DFT results

| Compound | Symmetry | Case | Theory | Lowest E_f (antisite pair) [eV] |
|---|---|---|---|---|
| ScVO4 | P2/c | elements: metals | HSE06 | 1.89 |
| tetragonal FePd₆Au | P4/mmm, no. 123 | - | r²SCAN | 0.04 |
| rhombohedral CdAlSbTe | R3m, no. 160 | - | r²SCAN | 0.32 |
| tetragonal Zn₂SiSe₄ | I4̄2m, no. 121 | - | r²SCAN | 1.58 |